Computed values

At the HSE06 level, a cerium substitutional in cubic C (No. 227) (electrically neutral) (remark: from a small supercell, whose images affect the defect strongly) shows a cerium–carbon distance for the 4 closest carbon neighbors of 1.98 Å and a spring constant along the Ce–C axis for each of the 4 nearest C atoms of 25.0 eV/Å².